Simulation summary

Nb2Br7Cl (space group Cm) was studied in rVV10, where its bulk modulus equals 20 GPa.
CH7N7O4 (space group Pc) (+1.5% biaxial strain in the (001) plane) was studied in r²SCAN+D3(BJ), where its calculated smallest direct gap equals 2.778 eV.
Within DFT-PBEsol, Cr2Co3Cu (space group P4/mmm) is found to have a density of states within about 0.2 eV of the Fermi level of 1.195 states/eV per atom, a spin polarisation near the Fermi level of -14.61 % and a largest spin moment on one atom of 0.310 μB.
Within r²SCAN+D3(BJ), PtTaS2Se2 (space group C2/m) is found to have an energy of formation of -0.67 eV/atom.